First-principles data

gaseous Si(OMe)3(dmp), name: (3-dimethylaminopropyl)trimethoxysilane
functional: ωB97M-V//ωB97X-D3(BJ)
N 2p share of the orbital emptied by vertical ionization: 63 %
H 1s share of the orbital emptied by vertical ionization: 19 %
C 2p share of the orbital emptied by vertical ionization: 8 %
root-mean-square radius of the orbital emptied by vertical ionization: 1.7 Å